Calculated properties

compound; space group; case; method; remark; result
Si(100)-(2×1), with one NH2 and one H on each dimer, and every NH2 on the same side of the row; -; full inhibitor layer of aniline (bound by aniline → C6H6N* + H*, opening a bond of the surface), 1.18 nm² cell, 2.5 molecules per nm²; r2SCAN+rVV10; this layer may not form; "mean length of the N-Si bonds to the surface 1.74 Å; change in the cell's dipole moment from the uninhibited surface (positive if its positive end points outward) -0.10 e Å"
Ru(Me-amd)(CO)2 adsorbed on Ru(0001); -; Me-amd: N,N'-dimethylacetamidinate; rev-vdW-DF2; this method missed its lab check; formation energy (against Ru(s), CH4(g), NH3(g), H2O(g) and H2(g)) 5.23 eV
amorphous mixed oxide of indium, gallium and zinc in the atomic proportions 5:1:6; -; nearest metal to an H on metal at an O vacancy holding one H (charge +1); HSE06 ΔSCF on r2SCAN geometries; "not checked against measurements; a learned potential made the glass; some sites include a lasting rearrangement of the glass"; scatter (1σ) of the core-level Zn 2p binding-energy shift (over 4 sites where that is Zn) 0.14 eV
F* on Mo(110); -; -; r2SCAN+rVV10//rev-vdW-DF2; the same calculation in rev-vdW-DF2 missed its lab check; "adsorption energy (negative if bound) -5.14 eV; formation energy (against HF(g) and H2(g)) -1.47 eV"
CH3CNC(CH3)NC(CH2)CH2* on the Ni-terminated δ-Ni2Si(100) surface (axes b < a < c); -; -; RPBE//rev-vdW-DF2; the same calculation in rev-vdW-DF2 missed its lab check; formation energy (against CH4(g), NH3(g) and H2(g)) 10.08 eV
non-crystalline HfO2 with 6.7 surface OH groups per square nanometer; -; inhibitor layer of (diethylamino)trimethylsilane (bound by SiMe3(NEt2) + H* → SiC3H9* + C4H11N), 1.19 nm² cell; optB88-vdW//r2SCAN+rVV10; "r2SCAN+rVV10 missed its lab check on layers' densities and losses; one patch of a glass that a learned potential made"; saturation coverage (until sites run out or further molecules gain over 0.5 eV less than the first) 3.3 molecules per nm²
chlorine-covered silicon (001) 2×1 surface; -; reaction SiH2(g) + Cl* → SiH2Cl* (insertion in a surface bond) at a surface Ge atom next to Si, 2.36 nm² cell; HSE06-D3(BJ)//r2SCAN+rVV10; "not checked against measurements; a higher saddle may lie on the way; a lower path may exist"; "activation barrier (from the adsorbed state) 1.11 eV; reverse barrier 2.44 eV"
magnesium and titanium co-doped GaN, hexagonal BN-like polymorph with planarity enforced, 8.33% and 8.33% of cation sites respectively; -; stress-free, one quasi-random Ga40Mg4Ti4N48 cell; DFT-PBEsol; not checked against measurements; energy relative to the wurtzite phase 331.3 meV per formula unit
a vacancy of N at the 180° domain wall on (21-30) in wurtzite GaN; -; an IDB* with a kink every 2½ cells, whose step moves those kinks, charge +3, one defect per 87 Å² of wall; r2SCAN on r2SCAN+rVV10 geometries; "not checked against measurements; one structure has almost no gap; uncorrected for its images' field, which can attract the wall"; "barrier for the wall to step through the defect (easier direction) 0.461 eV; barrier for the wall to step through the defect (harder direction) 0.475 eV; highest overall climb for the wall to pass the defect (easier direction) 1.575 eV; highest overall climb for the wall to pass the defect (harder direction) 1.760 eV"
gaseous CH2FBr; -; name: bromofluoromethane; ωB97M-V//ωB97X-D3(BJ); "not checked against measurements; spin-contaminated"; anion vertical detachment energy (the anion is in loosely held pieces) 3.54 eV
(Be, Zr)-codoped w-AlN with Be on 16.7% and Zr on 16.7% of cation sites; -; stress-free, one quasi-random Al32Be8Zr8N48 cell, single domain; DFT (LDA); not checked against measurements; "piezoelectric constant e33 2.47 C/m²; piezoelectric constant e31 -0.57 C/m²; piezoelectric constant e15 -0.24 C/m²; piezoelectric constant e31,f of a clamped film -1.86 C/m²"
N vacancy near the interface of Si3N4 on the polar faces of Al0.25Ga0.75N; -; 5.8 Å into the Al0.25Ga0.75N from interface 2, the N face, (000-1), of Al0.25Ga0.75N against Si3N4, at a site bonded to 2 Al + 2 Ga; DFT-r2SCAN; "one site in one model; shallow levels aren't counted"; "stable charge with the Fermi level at the VBM of Al0.25Ga0.75N 3 e; stable charge with the Fermi level at the CBM of Al0.25Ga0.75N 1 e"
aluminum (Al); Fm-3m; Pb replacing Al at the peak of the γ-surface path for a 1/6[11-2] displacement on (111); PBEsol on r2SCAN geometries; not checked against measurements; segregation energy (on the site nearest the fault plane, negative if bound) -0.203 eV
Pca2₁ ZrO2 with 6.25% Ti on the cation sites; -; clamped to the polar phase's (001) plane at +1% biaxial strain, in its own lowest orientation, one quasi-random Zr30Ti2O64 cell; r2SCAN+rVV10; -; "volume per cation site 33.97 Å³; mean in-plane stress (positive if tensile) 2.2 GPa"
CHC/NbSi2(10-12) adlayer system with Si termination; -; 1.53 nm² cell; RPBE//rev-vdW-DF2; "not checked against measurements; the surface itself rearranges; at best metastable in rev-vdW-DF2"; mean formation energy per adsorbate (12.4 per nm², against CH4(g) and H2(g)) 4.13 eV
MgO; Fm-3m; Ga on Mg's site, charge +1, no free-carrier scattering, 1e20 defects/cm³; r2SCAN + T-matrix and Boltzmann transport; "this method missed its lab check on dopants that give free carriers; the defect's scattering is probably a little low"; "lattice thermal conductivity at 200 K 65.8 W/(m K); lattice thermal conductivity at 400 K 33.3 W/(m K); lattice thermal conductivity at 600 K 21.6 W/(m K)"